Zr$_8$NbBi$_2$ [C2/m]; r²SCAN; reflectance at 450 nm 52 %; reflectance at 550 nm 54 %; reflectance at 633 nm 58 %; reflectance at 650 nm 58 %
YbZr$_4$S$_8$ [R$\bar{3}$m]; r²SCAN; reflectance at 450 nm 35 %; reflectance at 550 nm 23 %; reflectance at 633 nm 15 %; reflectance at 650 nm 14 %
BaNi3Si2 [P63/mmc]; r²SCAN; reflectance at 450 nm 39 %; reflectance at 550 nm 47 %; reflectance at 633 nm 53 %; reflectance at 650 nm 54 %
CuAgIn [Pnma]; r²SCAN; reflectance at 450 nm 72 %; reflectance at 550 nm 73 %; reflectance at 633 nm 73 %; reflectance at 650 nm 73 %
Pd$_6$ZnAs [P4/mmm]; r²SCAN; reflectance at 450 nm 64 %; reflectance at 550 nm 65 %; reflectance at 633 nm 66 %; reflectance at 650 nm 66 %
Ba$_2$Ag$_3$Zn$_4$Al [P$\bar{4}$m2]; r²SCAN; reflectance at 450 nm 63 %; reflectance at 550 nm 67 %; reflectance at 633 nm 73 %; reflectance at 650 nm 73 %
La$_3$Ir$_4$Al$_7$ [C2/m]; r²SCAN; reflectance at 450 nm 51 %; reflectance at 550 nm 57 %; reflectance at 633 nm 58 %; reflectance at 650 nm 58 %
Ca$_4$MgNb$_3$N$_8$ [R$\bar{3}$m]; r²SCAN; reflectance at 450 nm 35 %; reflectance at 550 nm 28 %; reflectance at 633 nm 26 %; reflectance at 650 nm 25 %
SrMnGa2Ge [P4/mmm]; r²SCAN; reflectance at 450 nm 50 %; reflectance at 550 nm 48 %; reflectance at 633 nm 51 %; reflectance at 650 nm 51 %
LaPd$_5$ [P6/mmm]; r²SCAN; reflectance at 450 nm 56 %; reflectance at 550 nm 59 %; reflectance at 633 nm 59 %; reflectance at 650 nm 59 %
Y$_2$MgRu$_3$ [P6$_3$/mmc]; r²SCAN; reflectance at 450 nm 59 %; reflectance at 550 nm 60 %; reflectance at 633 nm 60 %; reflectance at 650 nm 60 %
Mg$_2$Co$_3$Zn [R$\bar{3}$m]; r²SCAN; reflectance at 450 nm 55 %; reflectance at 550 nm 55 %; reflectance at 633 nm 61 %; reflectance at 650 nm 61 %
SrPdCuAl$_5$ [Imm2]; r²SCAN; reflectance at 450 nm 61 %; reflectance at 550 nm 60 %; reflectance at 633 nm 56 %; reflectance at 650 nm 56 %
La$_3$B$_2$N$_3$ [P2/m]; r²SCAN; reflectance at 450 nm 27 %; reflectance at 550 nm 33 %; reflectance at 633 nm 34 %; reflectance at 650 nm 35 %
Bi$_3$Sb [R3m]; r²SCAN+rVV10; reflectance at 450 nm 81 %; reflectance at 550 nm 80 %; reflectance at 633 nm 75 %; reflectance at 650 nm 74 %
ReTc [P$\bar{6}$m2]; r²SCAN; reflectance at 450 nm 61 %; reflectance at 550 nm 60 %; reflectance at 633 nm 59 %; reflectance at 650 nm 59 %